formula, system, method, remark, enthalpy at 298 K relative to the separated reactants [kJ/mol]
intermediate (INT) between the reactants MoOF4 + BH3 and the addition product MoH(BH2O)F4 in the gas phase, "singlet, with both the old and the new bonds", ωB97M-V//ωB97X-D3(BJ), not checked against measurements, -13.8
reactant complex (RC) of the protolysis SiHCl3(g) + HN(CH3)2(g) → SiHCl2N(CH3)2(g) + HCl(g), singlet, ωB97M-V//ωB97X-D3(BJ), not checked against measurements, -30.4
product complex for the gas-phase abstraction reaction RhCl3 + SiCl3 → RhCl2 + SiCl4, doublet, PBE0-D3(BJ)//ωB97X-D3(BJ), not checked against measurements; a ground state's spin is unsure, -271.3
product complex for the gas-phase abstraction reaction MoF5 + CH3 → MoF4 + CH3F, triplet, ωB97M-V//ωB97X-D3(BJ), not checked against measurements, -142.3
the product complex of the gas-phase ligand exchange SiH3N(CH3)2 + Al(CH3)3 → SiH2(CH3)(N(CH3)2) + AlH(CH3)2, singlet, r2SCAN-D4//ωB97X-D3(BJ), not checked against measurements, -108.4
the reactant complex of the gas-phase ligand exchange MoO2Cl2 + Al(CH3)3 → MoO2(CH3)Cl + Al(CH3)2Cl, singlet, r2SCAN-D4//ωB97X-D3(BJ), not checked against measurements, -44.0
reactant complex of the gas-phase reaction CoCp(CO) + SiH3NHSiH3 → CoH(N(SiH3)2)Cp(CO), triplet; second reactant: a molecular model of an imide bridge; surface modeled: silicon nitride, r2SCAN-D4//ωB97X-D3(BJ), not checked against measurements, -46.7
intermediate of the gas-phase oxidative addition Ru(acac)2(CO) + SiH4 → RuH(SiH3)(acac)2(CO), "singlet, with both the old and the new bonds; acac: acetylacetonate", r2SCAN-D4//ωB97X-D3(BJ), not checked against measurements, -87.3
an intermediate of the gas-phase ligand exchange MoO2F2 + AlH(CH3)2 → MoH(O)2F + Al(CH3)2F, "singlet, with both the old and the new bonds", r2SCAN-D4//ωB97X-D3(BJ), not checked against measurements, -140.0
prereaction complex for the ligand exchange MoCl4(g) + Si2H6(g) → MoHCl3(g) + SiH3SiH2Cl(g), triplet, r2SCAN-D4//ωB97X-D3(BJ), not checked against measurements, -9.2
reactant complex of the gas-phase reaction Al(CH3CH(CH3)O)(CH3)2 + Si(OCH3)(OSiH3)3 → Al(CH3O)(CH3)2 + Si(OSiH3)3(OCH(CH3)2), singlet; second reactant: a molecular model of a methoxy group; surface modeled: silica, PW6B95-D3(BJ)//ωB97X-D3(BJ), not checked against measurements, -108.1
reactant complex (RC) for the insertion reaction GeH4 + SiH2 → GeH3SiH3 in the gas phase, singlet, PW6B95-D3(BJ)//ωB97X-D3(BJ), not checked against measurements, -49.2
product complex of the gas-phase ligand exchange Pt(MeCp)(CH3)3 + AlH(CH3)2 → PtH(MeCp)(CH3)2 + Al(CH3)3, singlet, r2SCAN-D4//ωB97X-D3(BJ), not checked against measurements, -102.2
prereactive complex in the gas-phase abstraction reaction of IrH(CO)4 with OH forming Ir(CO)4 and H2O, doublet, PW6B95-D3(BJ)//ωB97X-D3(BJ), not checked against measurements; strong spin-orbit coupling is left out, -45.6
reactant complex of the gas-phase ligand exchange Si(CH3)3(N(CH3)2) + SiH2Cl2 → SiCl(CH3)2(N(CH3)2) + SiH2ClCH3, singlet, PW6B95-D3(BJ)//ωB97X-D3(BJ), not checked against measurements, -23.2
intermediate of the gas-phase protolysis Ti(N(CH3)2)3Cp + HCl → Ti(N(CH3)2)2CpCl + HN(CH3)2, "singlet, whose only reacting bonds are the old Ti-N and the new H-N, off the path", r2SCAN-D4//ωB97X-D3(BJ), not checked against measurements, -79.9